DFT results

compound  symmetry  case  method  separation of the iridium–nitrogen neighbours most extended by the load at 25% applied tensile strain [Å]  separation of the iridium–nitrogen neighbours most extended by the load at 27.5% applied tensile strain [Å]
TiN  Fm-3m  ordered alloy with Ir on 1 of 8 Ti sites, neutral Ti7IrN8 cell of symmetry Fm-3m, in tension along [100], other stresses relaxed  r²SCAN  3.065  3.124